Relaxed structures from a DFT study of interstitial Ga near the interface of amorphous SiO2 on amorphous InGaZnO4 (model 2)

They can include metastable forms and reference structures, such as a clean host or a free molecule. Learned potentials proposed many of the starting structures, and made any amorphous part.

A periodic cell (Ga21In20O150Si35Zn20, net moment 1 μB), relaxed in r2SCAN:
246
Lattice="11 0 0 0 11 0 0 0 26.7144" pbc="T T T"
In 8.31 5.427 0.036
O 3.906 9.075 0.069
O 6.032 1.393 0.31
Zn 8.045 1.47 0.357
O 7.281 3.57 0.452
Zn 10.631 3.231 0.584
Zn 5.353 10.602 0.56
O 6.803 6.742 0.697
Ga 0.135 8.705 0.715
O 6.802 9.324 0.766
O 10.161 10.256 0.892
Zn 2.905 7.716 1.22
Ga 2.443 10.755 1.243
O 9.876 7.677 1.527
O 9.333 2.209 1.675
Zn 2.242 2.755 1.685
O 4.026 6.289 1.705
O 1.613 9.204 1.833
O 4.118 10.974 1.941
O 0.744 4.116 2.014
O 1.488 1.044 2.146
O 8.957 5.192 2.064
In 8.473 9.144 2.232
Zn 10.47 0.716 2.397
Zn 10.795 6.135 2.353
In 5.797 6.647 2.602
In 7.907 3.368 2.748
O 3.469 3.387 2.945
O 1.537 6.837 2.85
In 2.925 5.337 3.287
O 8.918 10.794 3.396
O 6.56 1.993 3.462
O 7.518 7.604 3.45
Ga 4.566 10.221 3.553
O 6.762 5.042 3.678
Ga 1.656 8.499 3.713
Ga 8.518 5.946 3.833
O 3.548 8.702 3.788
O 6.37 10.113 3.814
Zn 4.733 2.371 3.98
In 0.146 3.57 3.967
O 0.09 1.571 4.273
Zn 1.867 0.82 4.352
O 9.159 3.989 4.428
O 10.16 6.551 4.381
O 3.826 0.604 4.541
Ga 7.309 0.622 4.46
O 4.495 6.263 4.455
O 0.896 9.951 4.61
O 1.61 4.652 5.123
Zn 10.029 10.956 5.13
Zn 6.914 8.63 5.159
Ga 5.749 5.103 5.362
Ga 3.75 7.701 5.526
O 8.626 1.258 5.64
O 4.568 3.611 5.58
O 1.808 7.72 5.564
O 5.07 8.986 6.027
O 8.441 9.486 6.024
O 6.681 6.7 6.139
Ga 2.797 3.588 6.18
In 0.253 6.287 6.173
O 6.19 0.906 6.276
O 2.322 1.784 6.281
In 9.031 3.181 6.433
O 7.042 4.178 6.436
Ga 1.087 9.444 6.482
In 4.311 0.039 6.55
O 10.982 10.927 6.93
O 9.557 5.261 7.149
O 4.007 6.625 7.068
Zn 7.875 0.36 7.316
Zn 6.152 2.642 7.296
Ga 7.751 5.749 7.345
O 2.7 9.827 7.265
Ga 0.871 1.441 7.435
O 10.89 2.988 7.424
Zn 5.606 7.693 7.54
O 10.892 8.263 7.456
Ga 9.074 8.792 7.575
O 2.836 4.069 7.938
O 8.057 2.233 8.146
O 1.086 6.047 8.225
Ga 2.989 5.91 8.4
O 8.208 7.374 8.369
O 4.407 0.591 8.61
Zn 0.011 4.459 8.702
O 8.386 10.09 8.76
Zn 3.342 2.449 8.895
O 5.422 3.017 9.036
O 1.658 1.39 9.104
O 7.2 5.211 9.091
O 5.425 8.708 9.084
Ga 0.682 7.773 9.248
In 3.541 9.675 9.19
O 2.594 7.706 9.569
Ga 8.612 2.671 9.828
O 4.186 5.715 9.842
Ga 8.726 6.142 9.831
Ga 5.668 4.602 9.945
O 0.529 9.541 10.029
Zn 9.857 10.535 9.997
O 9.966 1.469 10.182
O 9.501 4.351 10.174
O 10.339 7.039 10.254
In 7.05 8.918 10.314
In 5.275 1.297 10.458
Ga 0.696 1.961 10.541
O 1.05 3.782 10.849
O 3.686 2.597 10.869
O 7.372 2.13 11.117
Ga 3.72 7.058 11.146
O 3.516 10.569 11.076
O 7.898 7.095 11.194
O 6.121 10.59 11.339
O 8.762 9.715 11.51
Ga 2.749 3.888 11.669
In 1.586 10.094 11.742
O 5.917 4.707 11.78
Zn 10.592 4.646 11.93
O 5.319 7.833 11.889
O 0.922 1.075 12.122
O 2.989 5.661 12.247
In 9.684 7.924 12.25
O 2.722 8.245 12.293
In 7.686 0.381 12.426
Zn 6.948 3.359 12.688
In 6.714 6.386 12.781
In 4.422 9.62 12.772
O 10.792 6.273 12.873
Zn 1.486 7.008 13.163
O 0.316 9.056 13.3
O 2.63 3.39 13.446
O 6.229 1.796 13.5
O 8.111 4.705 13.547
O 10.375 3.425 13.628
O 8.189 7.569 13.838
O 2.465 10.477 13.811
O 9.002 0.691 13.881
In 1 2.073 13.917
O 5.616 10.438 14.222
In 3.508 5.059 14.257
O 5.317 6.203 14.424
Si 1.159 9.836 14.483
Si 9.21 4.069 14.586
Si 5.654 0.955 14.769
O 0.202 0.053 15.019
O 2.198 6.469 15.082
O 4.208 1.525 15.249
Si 9.562 10.956 15.168
Si 8.188 8.093 15.365
O 9.023 9.461 15.376
O 8.337 3.013 15.465
O 4.045 8.225 15.596
O 9.898 4.998 15.749
Si 5.328 7.241 15.702
O 1.694 2.447 15.769
O 6.62 8.166 15.797
O 1.448 8.884 15.751
Si 2.544 7.744 16.034
O 6.641 1.113 16.064
Si 3.225 2.406 16.154
O 3.929 3.984 16.161
O 9.233 0.765 16.522
Si 8.022 1.827 16.509
O 8.841 7.191 16.519
O 5.138 6.239 16.965
Si 9.442 5.814 17.073
Si 4.706 4.755 17.419
O 2.584 7.502 17.619
O 3.262 1.961 17.701
O 5.98 3.904 17.841
O 7.998 2.381 18.028
O 8.337 5.02 17.952
O 10.625 6.195 18.115
O 0.81 0.846 18.401
Si 7.448 3.805 18.521
O 3.695 4.846 18.651
Si 2.096 1.806 18.8
O 1.48 3.236 19.239
Si 2.611 7.947 19.168
O 9.903 9.854 19.194
O 3.035 9.486 19.412
Si 10.911 0.101 19.532
Si 10.89 6.593 19.667
O 1.159 7.583 19.761
O 2.92 1.096 20.014
O 3.684 7.087 19.997
O 7.374 3.831 20.131
Si 3.848 5.499 20.131
O 9.692 7.473 20.345
O 10.029 1.165 20.409
O 0.167 5.2 20.477
Si 9.323 9.042 20.515
Si 2.586 10.594 20.516
Si 1.313 4.056 20.622
O 0.991 10.491 20.585
O 5.312 5.303 20.71
O 7.726 9.194 20.822
O 2.701 4.801 21.024
Si 6.527 4.48 21.347
O 1.032 2.925 21.74
O 9.883 9.933 21.808
Si 9.574 0.568 21.853
O 7.965 0.597 22.048
O 5.681 10.257 22.03
O 3.151 10.382 21.996
Si 7.266 10.107 22.11
O 7.427 5.512 22.173
O 5.884 3.339 22.283
Si 4.423 10.74 22.908
O 10.317 1.409 23.032
O 4.574 1.305 23.241
Si 0.672 2.325 23.176
O 9.618 4.842 23.418
O 8.983 7.309 23.354
Si 8.315 5.82 23.479
Si 5.154 2.76 23.58
O 7.647 9.505 23.568
O 1.741 1.383 23.963
O 3.894 3.671 24.126
O 0.65 3.578 24.195
O 0.715 6.205 24.349
Si 8.828 8.624 24.274
O 4.306 9.957 24.304
Si 10.777 4.88 24.524
O 3.058 7.632 24.641
O 10.136 9.474 24.662
O 6.218 2.723 24.802
O 7.539 5.573 24.848
Si 4.174 8.658 25.245
Si 1.912 6.698 25.312
O 5.66 7.991 25.307
Si 1.65 1.426 25.596
In 9.575 0.175 25.693
Si 3.43 3.958 25.652
O 8.256 8.103 25.725
O 2.656 5.341 25.847
O 0.14 1.684 26.108
O 10.227 4.747 26.063
O 2.277 0.09 26.181
O 2.479 2.737 26.245
Si 6.005 2.893 26.405
Si 6.808 8.044 26.441
O 4.709 3.835 26.639
O 1.31 7.49 26.589

A periodic cell (Ga21In20O150Si35Zn20, charge +1), relaxed in r2SCAN:
246
Lattice="11 0 0 0 11 0 0 0 26.7144" pbc="T T T"
O 6.88 1.41 0.144
O 3.396 9.082 0.141
Zn 8.894 1.432 0.197
In 10.931 9.751 0.33
O 7.17 3.868 0.572
Zn 10.839 3.466 0.676
O 6.67 6.782 0.754
Zn 5.859 0.103 0.958
O 6.494 9.313 1.061
Ga 2.585 10.595 1.143
O 9.358 10.789 1.061
Zn 2.529 7.618 1.253
O 9.91 8.169 1.431
O 3.868 6.335 1.692
O 4.216 0.119 1.833
O 9.494 2.527 1.799
O 1.436 9.288 1.843
Zn 2.374 2.562 1.875
O 1.54 0.902 2.119
O 1.035 4.09 2.079
O 9.023 5.449 2.186
In 8.275 9.343 2.362
Zn 10.363 0.9 2.598
In 5.656 6.691 2.603
Zn 10.567 6.686 2.565
In 7.865 3.533 2.675
O 3.608 3.442 2.941
O 1.415 6.925 2.958
In 2.789 5.319 3.207
O 6.6 2.076 3.432
O 7.402 7.7 3.483
Ga 4.559 10.312 3.507
O 8.915 10.877 3.632
O 6.69 5.124 3.692
Ga 1.603 8.661 3.69
O 3.503 8.821 3.722
O 6.374 10.264 3.76
In 0.03 3.71 3.867
Ga 8.404 6.046 3.929
Zn 4.805 2.467 4.06
Zn 1.869 0.879 4.33
O 0.128 1.721 4.282
O 4.395 6.316 4.422
O 3.834 0.689 4.503
Ga 7.324 0.757 4.532
O 9.111 4.128 4.473
O 9.977 6.829 4.527
O 0.892 10.082 4.66
O 1.526 4.715 5.097
Zn 10.036 0.1 5.248
Zn 6.865 8.733 5.171
Ga 5.668 5.201 5.381
Ga 3.69 7.77 5.474
O 4.516 3.698 5.627
O 1.765 7.83 5.567
O 8.635 1.414 5.721
O 5.009 9.071 5.961
O 6.634 6.788 6.133
O 8.312 9.618 6.12
O 6.171 1.005 6.245
Ga 2.723 3.672 6.172
In 0.195 6.399 6.206
O 2.317 1.85 6.278
O 6.996 4.279 6.435
In 4.283 0.131 6.532
In 9.029 3.319 6.494
Ga 1.074 9.524 6.508
O 10.973 0.011 6.984
O 3.978 6.694 7.02
O 9.512 5.37 7.152
Zn 6.147 2.734 7.298
O 2.689 9.918 7.273
Zn 7.866 0.452 7.36
Ga 0.871 1.533 7.449
Ga 7.703 5.845 7.351
O 10.899 3.088 7.469
Zn 5.547 7.793 7.505
O 10.849 8.356 7.466
Ga 9.026 8.876 7.612
O 2.768 4.155 7.936
O 8.028 2.326 8.171
O 1.063 6.133 8.21
Ga 2.973 6.007 8.378
O 8.167 7.451 8.392
O 4.422 0.659 8.59
Zn 0.14 4.486 8.812
O 8.366 10.17 8.809
Zn 3.346 2.538 8.885
O 5.387 3.095 9.021
O 1.681 1.452 9.097
O 7.197 5.262 9.089
O 5.41 8.786 9.055
In 3.533 9.756 9.189
Ga 0.664 7.85 9.253
O 2.582 7.773 9.538
Ga 8.612 2.729 9.849
O 4.191 5.796 9.8
Ga 8.728 6.185 9.826
Ga 5.66 4.671 9.938
O 0.517 9.608 10.039
Zn 9.833 10.588 10.049
O 9.972 1.525 10.17
O 9.498 4.405 10.187
O 10.329 7.097 10.244
In 7.026 8.941 10.318
In 5.279 1.362 10.447
Ga 0.706 1.991 10.535
O 1.041 3.837 10.786
O 3.678 2.646 10.863
O 7.357 2.166 11.108
Ga 3.721 7.103 11.129
O 3.499 10.625 11.072
O 7.892 7.123 11.194
O 6.104 10.638 11.305
O 8.737 9.737 11.531
Ga 2.734 3.936 11.653
O 5.896 4.748 11.768
In 1.579 10.126 11.758
Zn 10.569 4.676 11.937
O 5.328 7.884 11.853
O 0.924 1.113 12.113
O 2.999 5.7 12.221
In 9.668 7.951 12.267
O 2.727 8.279 12.267
In 7.647 0.397 12.445
Zn 6.931 3.397 12.675
In 6.702 6.42 12.781
In 4.416 9.658 12.754
O 10.799 6.307 12.851
Zn 1.486 7.052 13.163
O 0.327 9.063 13.308
O 2.562 3.444 13.419
O 6.223 1.826 13.475
O 8.093 4.742 13.522
O 10.345 3.461 13.598
O 9.031 0.721 13.835
O 8.181 7.577 13.843
O 2.471 10.48 13.806
In 0.951 2.106 13.909
In 3.49 5.08 14.247
O 5.663 10.457 14.173
O 5.292 6.236 14.403
Si 1.166 9.849 14.496
Si 9.18 4.096 14.567
Si 5.649 0.974 14.739
O 0.201 0.069 15.006
O 2.194 6.504 15.055
Si 9.557 10.981 15.138
O 4.176 1.513 15.153
O 8.994 9.496 15.334
O 8.305 3.023 15.414
Si 8.193 8.108 15.37
O 4.048 8.233 15.644
O 1.677 2.464 15.741
O 9.867 5.011 15.737
Si 5.324 7.235 15.717
O 6.629 8.142 15.82
O 1.458 8.908 15.768
O 6.614 1.144 16.044
Si 3.215 2.384 16.093
O 3.941 3.951 16.107
Si 2.539 7.75 16.052
O 9.216 0.789 16.485
Si 8.005 1.852 16.481
O 8.908 7.241 16.513
O 5.13 6.196 16.946
Si 9.419 5.825 17.068
Si 4.683 4.714 17.395
O 3.27 1.867 17.61
O 2.545 7.443 17.622
O 5.938 3.866 17.872
O 8.244 5.067 17.884
O 8.008 2.415 17.99
O 10.588 6.121 18.147
O 0.856 0.648 18.342
Si 7.431 3.821 18.503
O 3.618 4.791 18.58
Si 2.106 1.672 18.706
O 1.454 3.091 19.134
Si 2.599 7.838 19.188
O 9.975 9.644 19.22
O 3.026 9.374 19.428
Si 10.946 10.946 19.502
Si 10.893 6.448 19.709
O 1.167 7.433 19.801
O 2.981 1.01 19.907
O 3.677 6.965 19.999
O 7.436 3.839 20.114
Si 3.801 5.368 20.089
O 9.973 1.042 20.225
Si 1.301 3.864 20.546
O 0.152 5.015 20.453
O 9.737 7.322 20.464
Si 2.64 10.545 20.487
O 5.261 5.117 20.639
Si 9.363 8.896 20.573
O 1.04 10.477 20.623
O 2.669 4.633 20.968
O 7.772 8.96 20.971
Si 6.522 4.418 21.319
O 1.072 2.665 21.615
Si 9.436 0.528 21.67
O 7.814 0.481 21.78
O 9.894 9.927 21.769
O 3.325 10.403 21.919
O 5.954 3.225 22.25
O 7.307 5.538 22.151
Si 7.346 9.965 22.203
O 5.773 9.784 22.436
O 10.07 1.45 22.828
Si 0.52 2.143 23.023
Si 4.481 10.555 23.013
O 4.927 1.067 23.343
O 9.474 4.88 23.385
Si 8.14 5.818 23.501
O 8.747 7.343 23.512
Si 5.336 2.603 23.582
O 8.076 9.805 23.672
O 1.384 1.121 23.963
O 0.55 3.425 23.982
O 3.962 3.328 24.119
Si 10.664 4.671 24.427
O 0.716 5.929 24.37
O 3.909 9.902 24.373
Si 8.779 8.616 24.494
O 6.442 2.782 24.765
O 7.305 5.544 24.823
O 2.934 7.428 24.792
O 10.262 8.773 25.227
Si 1.929 6.305 25.371
Si 3.854 8.644 25.374
O 5.366 8.105 25.53
Si 1.194 1.305 25.576
Si 3.434 3.512 25.634
O 2.751 4.963 25.813
O 7.891 8.429 25.83
O 10.098 4.375 25.913
O 10.749 1.729 26.15
O 2.318 2.4 26.153
O 1.562 10.862 26.249
Si 6.277 2.869 26.375
Ga 10.218 7.134 26.459
O 4.686 3.174 26.64
Si 6.533 8.146 26.619
In 8.27 5.55 26.666
O 1.15 6.96 26.66

A periodic cell (Ga21In20O150Si35Zn20, charge +3), relaxed in r2SCAN:
246
Lattice="11 0 0 0 11 0 0 0 26.7144" pbc="T T T"
O 6.937 1.258 0.027
In 10.884 9.073 0.046
In 8.322 5.663 0.147
O 3.557 9.03 0.069
Zn 8.876 0.863 0.219
Zn 10.487 3.153 0.415
O 7.176 3.804 0.5
Zn 5.624 0.099 0.691
O 6.715 6.896 0.772
O 6.614 9.46 0.894
Ga 0.475 5.841 0.999
O 10.183 7.256 0.981
Ga 2.445 10.499 1.08
Zn 2.893 7.629 1.239
O 9.559 10.28 1.16
Zn 2.214 2.514 1.593
O 4.102 0.075 1.74
O 9.343 2.237 1.671
O 0.718 4.1 1.714
O 1.429 9.046 1.747
O 3.951 6.176 1.778
O 1.463 0.815 2.056
O 8.923 5.273 2.142
Zn 10.456 0.742 2.508
In 8.004 9.543 2.504
In 7.819 3.392 2.581
In 5.723 6.696 2.63
O 1.261 6.619 2.752
Zn 10.327 7.238 2.854
O 3.177 3.323 2.962
O 6.463 2.101 3.439
In 2.888 5.322 3.405
Ga 4.517 10.33 3.427
O 7.447 7.706 3.458
O 8.829 0.057 3.607
Ga 1.641 8.63 3.614
O 3.517 8.784 3.586
O 6.666 5.093 3.701
O 6.328 10.283 3.745
In 0.055 3.731 3.751
Zn 4.633 2.49 3.945
Ga 8.391 5.868 3.937
O 0.124 1.755 4.176
Zn 1.853 0.919 4.308
O 9.124 4.082 4.404
O 4.433 6.399 4.441
O 3.802 0.668 4.463
Ga 7.223 0.845 4.597
O 9.846 6.863 4.587
O 0.872 10.055 4.564
O 1.451 4.73 5.074
Zn 9.986 0.192 5.201
Zn 6.862 8.692 5.232
O 4.354 3.816 5.41
Ga 5.644 5.2 5.4
O 1.749 7.748 5.361
Ga 3.674 7.815 5.499
O 8.595 1.468 5.743
O 4.999 9.093 5.919
O 6.595 6.792 6.137
O 8.338 9.618 6.063
O 2.292 1.85 6.245
Ga 2.655 3.675 6.178
In 0.185 6.388 6.243
O 6.147 1.017 6.261
O 6.933 4.264 6.439
Ga 1.027 9.568 6.439
In 4.254 0.138 6.519
In 9.048 3.349 6.503
O 10.966 0.064 6.891
O 9.455 5.39 7.024
O 3.928 6.731 7.019
O 2.676 9.831 7.18
Zn 7.91 0.477 7.397
Zn 6.211 2.705 7.393
O 10.937 3.155 7.443
Ga 7.669 5.852 7.356
O 10.866 8.364 7.389
Ga 0.851 1.564 7.451
Zn 5.516 7.793 7.53
Ga 9.019 8.875 7.586
O 2.793 4.177 7.919
O 8.062 2.357 8.188
O 1.04 6.126 8.209
Ga 2.959 6.036 8.404
O 8.172 7.442 8.355
O 4.367 0.664 8.564
O 8.389 10.172 8.777
Zn 3.339 2.555 8.89
Zn 0.195 4.461 8.905
O 5.401 8.835 9.038
O 1.671 1.47 9.08
O 5.375 3.087 9.055
O 7.189 5.265 9.084
In 3.49 9.763 9.174
Ga 0.657 7.884 9.255
O 2.565 7.777 9.514
O 4.204 5.827 9.795
Ga 8.716 6.202 9.837
Ga 8.608 2.736 9.898
Ga 5.657 4.676 9.96
O 0.528 9.651 9.999
O 9.986 1.535 10.131
Zn 9.805 10.594 10.085
O 9.496 4.425 10.185
O 10.3 7.153 10.212
In 6.97 8.937 10.379
In 5.215 1.349 10.492
Ga 0.713 1.988 10.547
O 1.033 3.847 10.777
O 3.632 2.655 10.86
O 7.343 2.167 11.13
O 3.49 10.639 11.057
Ga 3.733 7.105 11.159
O 7.875 7.126 11.198
O 6.075 10.65 11.327
O 8.699 9.751 11.534
Ga 2.721 3.952 11.682
O 5.896 4.761 11.777
In 1.568 10.139 11.758
O 5.335 7.911 11.86
Zn 10.545 4.675 11.97
O 0.92 1.126 12.123
O 3.008 5.71 12.236
O 2.722 8.293 12.249
In 9.649 7.973 12.283
In 7.586 0.401 12.509
Zn 6.928 3.41 12.702
O 10.805 6.336 12.809
In 6.705 6.421 12.815
In 4.385 9.672 12.795
Zn 1.483 7.073 13.185
O 0.326 9.08 13.298
O 2.547 3.459 13.437
O 6.161 1.869 13.496
O 8.105 4.761 13.512
O 10.344 3.479 13.608
O 9.023 0.758 13.829
O 8.178 7.597 13.849
O 2.466 10.492 13.8
In 0.941 2.115 13.935
O 5.655 10.504 14.178
In 3.471 5.088 14.293
O 5.284 6.241 14.418
Si 1.155 9.87 14.497
Si 9.18 4.122 14.582
Si 5.62 1.016 14.78
O 0.19 0.096 14.99
Si 9.542 0.018 15.139
O 2.18 6.536 15.062
O 4.153 1.536 15.239
O 8.972 9.534 15.315
O 8.294 3.056 15.421
Si 8.19 8.136 15.379
O 4.042 8.262 15.613
O 9.869 5.047 15.735
Si 5.312 7.255 15.726
O 1.653 2.494 15.764
O 6.625 8.152 15.822
O 1.448 8.935 15.769
O 6.614 1.177 16.059
Si 2.538 7.786 16.057
Si 3.18 2.424 16.16
O 3.894 3.996 16.167
O 9.214 0.827 16.486
Si 8.003 1.89 16.5
O 8.932 7.285 16.514
O 5.088 6.239 16.965
Si 9.433 5.864 17.072
Si 4.671 4.756 17.442
O 2.569 7.498 17.63
O 3.204 1.962 17.692
O 5.948 3.908 17.852
O 8.251 5.114 17.882
O 8.016 2.461 18.006
O 10.604 6.148 18.152
O 0.782 0.775 18.403
Si 7.433 3.874 18.501
O 3.675 4.818 18.687
Si 2.048 1.768 18.795
Si 2.6 7.905 19.196
O 9.914 9.741 19.233
O 1.416 3.171 19.288
O 2.994 9.45 19.442
Si 10.877 0.038 19.541
Si 10.891 6.525 19.706
O 1.159 7.513 19.789
O 2.914 1.079 19.983
O 3.675 7.042 20.024
O 7.409 3.925 20.113
Si 3.823 5.452 20.178
O 9.908 1.104 20.317
O 9.719 7.388 20.437
O 0.142 5.136 20.523
Si 2.567 10.596 20.508
Si 9.324 8.95 20.562
O 0.968 10.522 20.643
Si 1.282 3.992 20.669
O 5.27 5.251 20.808
O 7.729 8.97 20.915
O 2.675 4.734 21.06
Si 6.518 4.421 21.362
Si 9.353 0.548 21.739
O 7.731 0.461 21.848
O 0.977 2.899 21.837
O 9.81 9.947 21.818
O 3.217 10.462 21.96
O 5.907 3.153 22.169
O 5.659 9.674 22.25
Si 7.243 9.917 22.158
O 7.37 5.371 22.338
O 9.969 1.495 22.902
Si 4.464 10.489 22.941
Si 0.407 2.191 23.145
O 5.093 0.92 23.342
O 8.831 7.348 23.432
Si 5.391 2.48 23.51
O 9.667 4.951 23.504
Si 8.289 5.824 23.566
O 7.818 9.676 23.684
O 1.312 1.079 23.949
O 3.954 3.061 24.078
O 0.412 3.318 24.329
O 1.094 5.841 24.273
O 3.914 9.841 24.321
Si 8.851 8.651 24.38
Si 10.872 4.809 24.516
O 6.496 2.796 24.682
O 3.342 7.234 24.757
O 10.301 9.179 24.824
O 7.595 5.595 24.988
Si 2.318 6.126 25.286
Si 4.061 8.596 25.303
O 5.636 8.251 25.41
Si 1.118 1.073 25.554
Si 3.49 3.212 25.602
O 2.956 4.718 25.804
O 8.206 8.243 25.866
O 10.653 1.507 26.123
O 10.416 4.903 26.149
O 2.288 2.182 26.184
O 1.462 10.627 26.206
Si 6.37 2.75 26.29
Si 6.747 8.22 26.547
O 4.74 2.831 26.598
O 1.636 6.765 26.628

A periodic cell (Ga21In20O150Si35Zn20, charge +3), relaxed in r2SCAN:
246
Lattice="11 0 0 0 11 0 0 0 26.7144" pbc="T T T"
In 0.005 9.177 0.045
O 1.249 6.843 0.118
Zn 8.919 1.127 0.188
O 6.932 1.351 0.184
O 3.577 9.081 0.172
Zn 10.592 3.385 0.527
O 7.201 3.85 0.576
O 6.684 6.82 0.699
O 6.753 9.393 0.82
Zn 5.821 0.053 0.951
O 9.679 10.565 0.997
Ga 2.553 10.553 1.124
Zn 2.767 7.637 1.254
O 9.988 7.866 1.354
Zn 2.252 2.673 1.533
Ga 0.016 6.303 1.585
O 3.919 6.207 1.725
O 4.205 0.061 1.846
O 9.461 2.35 1.776
O 0.838 4.281 1.819
O 1.485 9.163 1.794
O 9.254 5.441 1.95
O 1.615 0.923 2.079
In 8.454 9.203 2.104
Zn 10.602 0.728 2.388
In 7.889 3.406 2.65
In 5.736 6.651 2.555
O 1.294 6.736 2.918
O 3.17 3.225 3.109
In 2.87 5.311 3.314
O 6.578 2.005 3.419
O 7.509 7.671 3.357
Ga 4.525 10.251 3.511
O 6.829 5.106 3.563
Ga 1.512 8.501 3.623
O 9.001 10.597 3.64
In 0.121 3.769 3.732
Ga 8.617 6.061 3.693
O 3.417 8.784 3.719
O 6.351 10.182 3.735
Zn 4.789 2.458 3.985
Zn 2.137 1.349 4.136
O 0.251 1.772 4.093
O 9.213 4.208 4.327
O 4.489 6.342 4.379
O 3.91 0.663 4.524
Ga 7.277 0.654 4.532
O 9.915 7.004 4.626
O 0.485 9.731 4.609
Zn 9.637 8.915 4.684
Zn 10.251 0.466 5.12
O 1.53 4.749 5.07
Zn 6.78 8.624 5.087
Ga 5.775 5.19 5.299
O 4.522 3.771 5.456
O 1.771 7.748 5.509
Ga 3.678 7.764 5.476
O 8.656 1.429 5.587
O 5.012 9.045 5.924
O 8.34 9.355 6.046
O 6.619 6.757 6.106
O 2.346 1.933 6.183
Ga 2.777 3.738 6.156
In 0.223 6.363 6.233
O 6.254 0.939 6.252
O 7.043 4.232 6.349
In 9.076 3.358 6.42
In 4.344 0.078 6.544
Ga 1.052 9.512 6.476
O 0.057 0.088 6.848
O 3.958 6.695 7.001
O 9.507 5.375 7.077
O 2.69 9.874 7.197
Zn 6.229 2.716 7.31
Ga 7.707 5.83 7.323
Zn 7.974 0.519 7.36
Ga 0.939 1.589 7.403
O 10.946 3.134 7.383
O 10.845 8.361 7.442
Zn 5.542 7.751 7.514
Ga 9.006 8.819 7.675
O 2.826 4.186 7.908
O 8.102 2.365 8.109
O 1.05 6.111 8.222
Ga 2.972 6.039 8.394
O 8.109 7.412 8.396
O 4.398 0.64 8.566
O 8.415 10.216 8.705
Zn 3.371 2.563 8.87
Zn 0.157 4.453 8.854
O 5.397 3.068 8.982
O 7.197 5.197 9.036
O 5.398 8.812 9.015
O 1.706 1.483 9.053
In 3.492 9.746 9.176
Ga 0.647 7.846 9.265
O 2.562 7.764 9.52
Ga 8.607 2.71 9.847
O 4.218 5.823 9.785
Ga 8.691 6.146 9.834
Ga 5.652 4.646 9.924
O 0.499 9.616 10.005
O 9.984 1.51 10.091
Zn 9.784 10.572 10.078
O 9.493 4.386 10.171
O 10.265 7.123 10.201
In 6.893 8.853 10.43
In 5.246 1.337 10.457
Ga 0.708 1.968 10.507
O 3.694 2.678 10.831
O 1.032 3.821 10.751
O 7.34 2.123 11.079
O 3.461 10.616 11.054
Ga 3.715 7.077 11.156
O 7.85 7.056 11.203
O 6.042 10.618 11.319
O 8.656 9.698 11.491
Ga 2.715 3.921 11.659
O 5.903 4.72 11.739
In 1.543 10.11 11.748
O 5.322 7.886 11.856
Zn 10.552 4.636 11.953
O 0.903 1.104 12.086
O 2.994 5.679 12.225
In 9.627 7.929 12.265
O 2.708 8.263 12.256
In 7.559 0.354 12.491
Zn 6.923 3.366 12.667
O 10.793 6.3 12.794
In 6.684 6.362 12.82
In 4.349 9.654 12.792
Zn 1.463 7.045 13.185
O 0.296 9.049 13.28
O 2.524 3.419 13.408
O 6.143 1.835 13.466
O 8.081 4.721 13.503
O 10.326 3.451 13.595
O 9.002 0.71 13.801
O 8.154 7.559 13.832
O 2.43 10.47 13.79
In 0.917 2.077 13.906
O 5.634 10.474 14.162
In 3.428 5.047 14.286
O 5.242 6.205 14.398
Si 1.122 9.837 14.483
Si 9.161 4.088 14.572
Si 5.594 0.989 14.756
O 0.159 0.062 14.974
O 2.146 6.497 15.065
Si 9.513 10.977 15.12
O 4.126 1.501 15.216
O 8.943 9.493 15.297
O 8.279 3.013 15.4
Si 8.153 8.099 15.362
O 4.004 8.228 15.598
O 1.622 2.458 15.734
O 9.836 5.016 15.732
Si 5.273 7.22 15.706
O 6.583 8.122 15.789
O 1.411 8.899 15.751
O 6.585 1.148 16.034
Si 3.145 2.378 16.142
O 3.862 3.949 16.145
Si 2.502 7.754 16.055
O 9.181 0.782 16.466
Si 7.976 1.851 16.479
O 8.873 7.243 16.503
O 5.052 6.2 16.942
Si 9.387 5.83 17.069
Si 4.63 4.717 17.42
O 2.532 7.494 17.63
O 3.152 1.905 17.671
O 5.904 3.868 17.837
O 8.21 5.067 17.875
O 7.98 2.417 17.983
O 10.548 6.141 18.15
O 0.725 0.738 18.414
Si 7.39 3.822 18.485
O 3.608 4.788 18.641
Si 1.997 1.73 18.783
O 1.366 3.144 19.247
Si 2.56 7.88 19.204
O 9.849 9.733 19.271
O 2.966 9.418 19.476
Si 10.832 0.015 19.572
Si 10.836 6.508 19.709
O 1.117 7.483 19.789
O 2.866 1.052 19.976
O 3.639 6.999 20.007
O 7.358 3.838 20.094
Si 3.761 5.405 20.14
O 9.886 1.087 20.368
O 9.67 7.377 20.446
O 0.08 5.103 20.502
Si 2.532 10.575 20.529
Si 1.221 3.957 20.634
Si 9.273 8.938 20.606
O 5.204 5.15 20.746
O 0.934 10.486 20.655
O 2.609 4.706 21.024
O 7.681 8.982 20.982
Si 6.49 4.41 21.327
Si 9.358 0.534 21.802
O 0.946 2.844 21.786
O 7.737 0.472 21.945
O 9.789 9.923 21.86
O 3.177 10.466 21.986
O 7.35 5.487 22.148
Si 7.222 9.937 22.234
O 5.961 3.205 22.273
O 5.632 9.783 22.345
O 10 1.466 22.962
Si 4.394 10.558 23.006
Si 0.421 2.217 23.154
O 4.912 1.037 23.401
O 9.57 4.892 23.392
Si 8.233 5.831 23.435
O 8.88 7.325 23.385
Si 5.358 2.564 23.594
O 7.808 9.63 23.742
O 1.356 1.163 24.001
O 3.988 3.297 24.158
O 0.44 3.412 24.256
O 0.878 5.96 24.379
Si 8.88 8.598 24.375
O 3.859 9.87 24.374
Si 10.725 4.823 24.479
O 6.466 2.752 24.79
O 7.435 5.572 24.799
O 10.3 9.15 24.856
O 3.053 7.351 24.978
O 5.53 8.193 25.406
Si 3.968 8.636 25.377
Si 2.005 6.24 25.492
Si 1.171 1.21 25.607
Si 3.475 3.432 25.666
O 8.179 8.066 25.799
O 2.779 4.861 25.92
O 10.155 4.861 26.041
O 10.742 1.726 26.189
O 2.344 2.311 26.215
O 1.523 10.762 26.259
Si 6.327 2.805 26.395
Si 6.712 8.149 26.468
O 4.721 3.075 26.692
In 8.241 5.605 26.657
